- Cl-covered Si(110), reaction GeH4(g) + Cl* → GeH3* + HCl(g) (exchange with a surface group; the two bonds swap partners) at a surface Si atom, 1.25 nm² cell: transition-state theory on RPBE//r2SCAN+rVV10 (remark: not checked against measurements; includes the strain of a crowded layer) base-10 logarithm of the per-site rate (s⁻¹, per free site) of barrier crossing from the gas at 1 Torr and 400 °C -29.7, base-10 logarithm of the per-site rate (s⁻¹, per free site) of barrier crossing from the gas at 1 Torr and 600 °C -22.2, base-10 logarithm of the per-site rate (s⁻¹, per free site) of barrier crossing from the gas at 1 Torr and 800 °C -17.5, base-10 logarithm of the per-site rate (s⁻¹, per free site) of barrier crossing from the gas at 1 Torr and 1000 °C -14.3